ZnHfN2 in P3m1, #156; r2SCAN; net spin moment: 0.0 μ_B/atom
CuMgGaTe3 in Cm; r2SCAN+rVV10; net spin moment: 0.0 μ_B/atom
ordered Mg0.5Hg0.5Se in I-42d, #122; HSE06; net spin moment: 0.0 μ_B/atom
Sc2Ge in Pnma; r2SCAN+rVV10; net spin moment: 0.0 μ_B/atom
NaLuO2 in R-3m, #166; r2SCAN; net spin moment: 0.0 μ_B/atom
ScCu3Al2 in P6_3/mmc, #194; r2SCAN; net spin moment: 0.0 μ_B/atom
Sb8Te3 in R-3m, #166; r2SCAN; net spin moment: 0.0 μ_B/atom
Fe2B7 in Pbam; r2SCAN (remark: the magnetic order is undecided); net spin moment: 0.0 μ_B/atom
strontium orthoborate in R-3c, #167; r2SCAN; net spin moment: 0.0 μ_B/atom
LiSnTe2 in R-3m, #166; r2SCAN; net spin moment: 0.0 μ_B/atom
Ga2Te5 in C2/m; r2SCAN; net spin moment: 0.0 μ_B/atom
NiSnS in P2_13, #198; r2SCAN; net spin moment: 0.0 μ_B/atom
Gd3BiMo6O24 in P1; r2SCAN (remark: the magnetic order is undecided); net spin moment: 0.6 μ_B/atom
Ca3Al2N4 in C2/c; r2SCAN; net spin moment: 0.0 μ_B/atom
BaAg2Ge2 in I4/mmm, #139; r2SCAN+rVV10; net spin moment: 0.0 μ_B/atom
ScMg2Cu in Cmcm, #63; r2SCAN; net spin moment: 0.0 μ_B/atom
TlZn3GaO6 in R3m, #160; r2SCAN; net spin moment: 0.0 μ_B/atom
Sc2Pd3Ag3 in Pmmm, #47; r2SCAN; net spin moment: 0.0 μ_B/atom
Cu6ZnAl3 in P3m1, #156; r2SCAN; net spin moment: 0.0 μ_B/atom
tetraphosphorus nonaoxide in R-3c, #167; r2SCAN+rVV10; net spin moment: 0.0 μ_B/atom
RbSm2CuSe4 in Cmcm, #63; r2SCAN (remark: 4f moments left out); net spin moment: 0.0 μ_B/atom
Magnéli phase V7O13; r2SCAN+U; net spin moment: 0.5 μ_B/atom
Sb4As2Se3 in P-3m1, #164; rev-vdW-DF2; net spin moment: 0.0 μ_B/atom
GdCuZn2 in Cmcm; r2SCAN+rVV10; net spin moment: 1.9 μ_B/atom